Computed values

electron attachment to an isolated MoCl5(OH) molecule with dissociation into neutral MoCl5 and the OH⁻ anion was studied in CCSD(T)//ωB97X-D3(BJ) (remark: not checked against measurements; some of this molecule's thresholds have a large triples correction), where its 0 K thermochemical limit for the reaction equals 0.25 eV. Within CCSD(T)//ωB97X-D3(BJ), the dissociative attachment process e + NbF2Cl3 → Cl + NbF2Cl2⁻ in the gas phase (remark: not checked against measurements; some of this molecule's thresholds have a large triples correction; a ground state's spin is unsure) is found to have a 0 K thermochemical limit for the reaction of 1.31 eV. Within CCSD(T)//ωB97X-D3(BJ), the gas-phase ion-pair formation e⁻ + TaEtCl4 → TaCl4⁻ + C2H5⁺ + e⁻ (remark: not checked against measurements; a ground state's spin is unsure) is found to have a 0 K thermochemical limit for the reaction of 8.52 eV. Within PBE0-D3(BJ)//ωB97X-D3(BJ), the gas-phase dissociative electron attachment e⁻ + La(NMe2)2(OH) → La(NMe2)2 + OH⁻ (remark: not checked against measurements) is found to have a 0 K thermochemical limit for the reaction of 3.41 eV. Within B2GP-PLYP-D3(BJ)//ωB97X-D3(BJ), the gas-phase dissociative ionization e⁻ + SePhCl → SePh⁺ + Cl + 2 e⁻ (remark: not checked against measurements) is found to have a 0 K thermochemical limit for the reaction of 10.67 eV. the gas-phase dissociative ionization e⁻ + Mg(EtCp)(OH) → Mg(OH)⁺ + EtCp + 2 e⁻ was studied in r2SCAN-D4//ωB97X-D3(BJ) (remark: not checked against measurements), where its 0 K thermochemical limit for the reaction equals 10.74 eV. Within CCSD(T)//ωB97X-D3(BJ), the gas-phase ion-pair formation e⁻ + Mo(MeCp)(CO) → Mo(MeCp)⁻ + CO⁺ + e⁻ (remark: not checked against measurements; some of this molecule's thresholds have a large triples correction; a ground state's spin is unsure) is found to have a 0 K thermochemical limit for the reaction of 15.26 eV. the gas-phase ion-pair formation e⁻ + ScCl2(NHtBu) → ScCl(NHtBu)⁺ + Cl⁻ + e⁻ was studied in PBE0-D3(BJ)//ωB97X-D3(BJ) (remark: not checked against measurements), where its 0 K thermochemical limit for the reaction equals 7.51 eV. the gas-phase ion-pair formation e⁻ + SeMe(SMe) → SeMe⁻ + SMe⁺ (rearranged) + e⁻ was studied in PBE0-D3(BJ)//ωB97X-D3(BJ) (remark: not checked against measurements), where its 0 K thermochemical limit for the reaction equals 8.77 eV. Within r2SCAN-D4//ωB97X-D3(BJ), the gas-phase dissociative electron attachment e⁻ + InCl2(hmds) → InCl(hmds) + Cl⁻ (hmds: bis(trimethylsilyl)amido) (remark: not checked against measurements) is found to have a 0 K thermochemical limit for the reaction of 0.24 eV. the gas-phase ion-pair formation e⁻ + BH(tBu)2 → BH(tBu)⁺ (rearranged) + tBu⁻ + e⁻ was studied in r2SCAN-D4//ωB97X-D3(BJ) (remark: not checked against measurements), where its 0 K thermochemical limit for the reaction equals 9.51 eV. Within r2SCAN-D4//ωB97X-D3(BJ), the gas-phase dissociative electron attachment e⁻ + PtCl2(PMe3) → PtCl(PMe3) + Cl⁻ (remark: not checked against measurements; includes a large, rough spin-orbit shift) is found to have a 0 K thermochemical limit for the reaction of 0.12 eV. Within CCSD(T)//ωB97X-D3(BJ), the gas-phase dissociative electron attachment e⁻ + Nb(OMe)3 → Nb(OMe)2 + OCH3⁻ (remark: not checked against measurements) is found to have a 0 K thermochemical limit for the reaction of 2.74 eV. the gas-phase dissociative ionization e⁻ + Mo(CO)5(NMe3) → Mo(CO)4(NMe3) + CO⁺ + 2 e⁻ was studied in B2GP-PLYP-D3(BJ)//ωB97X-D3(BJ) (remark: not checked against measurements), where its 0 K thermochemical limit for the reaction equals 15.58 eV. the gas-phase ion-pair formation e⁻ + ScCl2(NEt2) → ScCl(NEt2)⁺ + Cl⁻ + e⁻ was studied in PBE0-D3(BJ)//ωB97X-D3(BJ) (remark: not checked against measurements), where its 0 K thermochemical limit for the reaction equals 7.44 eV. Within r2SCAN-D4//ωB97X-D3(BJ), the gas-phase dissociative electron attachment e⁻ + Ni(allyl)(hfac) → Ni(hfac) + allyl⁻ (hfac: hexafluoroacetylacetonato) (remark: not checked against measurements) is found to have a 0 K thermochemical limit for the reaction of 2.54 eV.